Simulation summary

Y6SnSb2 in No. 189 was studied in r²SCAN+rVV10, where its plasma frequency equals 2.00 eV, its v_F,rms equals 2.54 ×10⁵ m/s, its ρ·λ equals 34.4 ×10⁻¹⁶ Ω m², its lowest Drude plasma frequency equals 1.47 eV, its maximum Drude plasma frequency equals 2.78 eV and its ρ_0λ along the best axis equals 18.9 ×10⁻¹⁶ Ω m². Within r²SCAN+rVV10, gallium antimonide in No. 166 is found to have a NN Ga–Ga separation of 2.45 Å and a first-neighbor distance r(Ga–Sb) of 2.65 Å. CsAgCl2 in No. 63 was studied in GW (G0W0 from r²SCAN), where its computed bandgap energy equals 4.59 eV. When CsAgCl2 (Cmcm) is measured, the optical gap is 4.38 eV (powder, indirect, microcrystals grown with NaCl additive (Na/Ag = 0.5), Tauc plot). La4Ni2GaGe4 in No. 12 was studied in r2SCAN, where its product of resistivity and electron mean free path along the least favourable axis equals 44.3 ×10⁻¹⁶ Ω m². Within r2SCAN, Ac2IrO6 in P21/c is found to have a hole effective mass along [010] of 3.6 m0, a hole effective mass m_h* at 6° from the (100) normal of 15 m0 and a hole effective mass at 6 degrees from the crystallographic c direction of 29 m0. Tl2NiBr6 in No. 225 was studied in HSE06, where its computed bandgap energy equals 0.00 eV. Within r2SCAN, MgCuAgAl in F-43m is found to have a volume per atom of 15.4 A^3/atom. Ag2Au4Zn5 in No. 10 was studied in r2SCAN, where its spectral reflectance R(λ) at 450 nm equals 71 %, its spectral reflectance R(λ) at 550 nm equals 76 %, its spectral reflectance R(λ) at 633 nm equals 78 % and its spectral reflectance R(λ) at 650 nm equals 78 %. BiAsSe3 in No. 11 was studied in r²SCAN+rVV10, where its magnitude of e²qQ/h at the As site equals 74.6 MHz and its highest ν_NQR(As) equals 38.5 MHz. Within r²SCAN+rVV10, C4H12Cl4Se2Te in No. 14 is found to have an average C Bader charge of -0.25 e, an average H Bader charge of 0.09 e, an average Te Bader charge of 1.54 e, an average Se Bader charge of 0.33 e and an average Cl Bader charge of -0.58 e. Within r2SCAN, Mg2ZnGa in No. 123 is found to have a σ_abs/V for a small spherical nanoparticle in water at λ = 400–700 nm of 8.8 μm²/μm³ and a σ_abs/V for a small spherical nanoparticle in water at λ = 700–1350 nm of 1.3 μm²/μm³. Rh2SbAs in No. 31 was studied in r2SCAN, where its density of states at the Fermi energy including spin-orbit interaction equals 0.39 per eV per atom.